[r2SCAN+D3(BJ)-ATM] Hf5TaCN5 in No. 156: electronic DOS in a window of about ±0.4 eV centered on the Fermi energy = 0.269 states/eV per atom
[PBE] TaSiC2 in P3m1 (remark: doubtful): electronic DOS in a window of about ±0.4 eV centered on the Fermi energy = 0.188 states/eV per atom
[r²SCAN] MnP-type NiSi in No. 62, Ga(Si), biaxial ε∥ = -0.5% on (001), 25% Ga: electronic DOS in a window of about ±0.4 eV centered on the Fermi energy = 0.245 states/eV per atom
[LAK] Hf3NbN4 in Pm-3m, Se substituting for N (next to 4 Hf and 2 Nb), 6.25% Se: electronic DOS in a window of about ±0.4 eV centered on the Fermi energy = 0.334 states/eV per atom